DFT results

Formula	Case	Functional	Remark	Initial-state O 1s binding-energy shift (relative to its element's mean in the defect-free film) [eV]	Initial-state O 1s binding-energy shift (relative to the same atom without the defect) [eV]
a-InGaO (In:Ga = 1:1)	O atom (bonded to 2 In and 1 Ga; 2.97 Å from the defect) at interstitial H (charge +1; as a hydroxyl; nearest metals Ga at 2.5 Å, In at 2.7 Å, In at 2.7 Å, Ga at 2.8 Å and In at 3.1 Å)	r2SCAN meta-GGA	not checked against measurements; a learned potential made the glass; without the cell's charged background, about 0.2 eV higher per unit of positive charge; with the core hole its sign may differ	0.15	0.02
a-In–Ga–Zn–O with cation ratio In:Ga:Zn = 1:3:6	O atom (bonded to 1 In and 3 Zn; 2.88 Å from the defect) at an O vacancy (charge +2; the missing O was bonded to 1 Ga and 3 Zn; nearest metals Ga at 2.0 Å, Zn at 2.1 Å, Zn at 2.7 Å, Zn at 2.8 Å and Ga at 3.4 Å)	r2SCAN meta-GGA	not checked against measurements; a learned potential made the glass; without the cell's charged background, about 0.2 eV higher per unit of positive charge; with the core hole its sign may differ	0.28	-0.03
amorphous In-Ga oxide (In:Ga = 2:1)	O atom (bonded to 2 In and 1 Ga; 3.93 Å from the defect) at interstitial H (charge +1; as a hydroxyl; nearest metals In at 2.5 Å, In at 2.5 Å, In at 2.8 Å, In at 3.0 Å and In at 3.1 Å)	r2SCAN meta-GGA	not checked against measurements; a learned potential made the glass; without the cell's charged background, about 0.2 eV higher per unit of positive charge; with the core hole its sign may differ	-0.25	0.29
amorphous In-Ga-Zn oxide (In:Ga:Zn = 1:2:1)	O atom (bonded to 2 Ga and 1 Zn; 3.37 Å from the defect) at interstitial H (charge -1; as H on metal; nearest metals Ga at 1.5 Å, Zn at 2.3 Å, Ga at 3.1 Å, Ga at 3.2 Å and Ga at 3.2 Å)	r2SCAN meta-GGA	not checked against measurements; a learned potential made the glass; usually not the lowest form at this charge; without the cell's charged background, about 0.2 eV higher per unit of positive charge; with the core hole its sign may differ	0.17	0.29
a-GaZnO (Ga:Zn = 1:1)	O atom (bonded to 2 Ga and 1 Zn; 3.75 Å from the defect) at an O vacancy (charge +2; the missing O was bonded to 1 Ga and 2 Zn; nearest metals Zn at 2.5 Å, Zn at 2.5 Å, Ga at 2.8 Å, Ga at 3.1 Å and Ga at 3.4 Å)	r2SCAN meta-GGA	not checked against measurements; a learned potential made the glass; includes a lasting rearrangement of the glass; without the cell's charged background, about 0.2 eV higher per unit of positive charge; with the core hole its sign may differ	0.28	0.02
a-InZnO (In:Zn = 1:1)	O atom (bonded to 1 In and 3 Zn; 3.41 Å from the defect) at an O vacancy holding one H (charge +1; as H on metal; the missing O was bonded to 1 In and 3 Zn; nearest metals Zn at 2.0 Å, In at 2.2 Å, Zn at 2.3 Å, In at 3.0 Å and Zn at 3.1 Å)	r2SCAN meta-GGA	not checked against measurements; a learned potential made the glass; includes a lasting rearrangement of the glass; without the cell's charged background, about 0.2 eV higher per unit of positive charge; with the core hole its sign may differ	-0.13	0.07
a-GaZnO (Ga:Zn = 5:1)	O atom (bonded to 3 Ga; 3.53 Å from the defect) (the lower in shift of 2 such) at interstitial H (charge -1; as a hydroxyl; nearest metals Ga at 2.4 Å, Ga at 2.6 Å, Ga at 2.7 Å, Zn at 3.0 Å and Ga at 3.2 Å)	r2SCAN meta-GGA	not checked against measurements; a learned potential made the glass; metals trap two of the electrons; without the cell's charged background, about 0.2 eV higher per unit of positive charge; with the core hole its sign may differ	-0.41	-0.19
a-In–Ga–Zn–O with cation ratio In:Ga:Zn = 2:1:3	O atom (bonded to 2 In and 2 Zn; 2.66 Å from the defect) at interstitial H (charge -1; as H on metal; nearest metals Zn at 1.7 Å, Zn at 1.9 Å, Zn at 2.5 Å, Zn at 2.8 Å and Zn at 3.1 Å)	r2SCAN meta-GGA	not checked against measurements; a learned potential made the glass; usually not the lowest form at this charge; includes a lasting rearrangement of the glass; without the cell's charged background, about 0.2 eV higher per unit of positive charge; with the core hole its sign may differ	-0.27	-0.37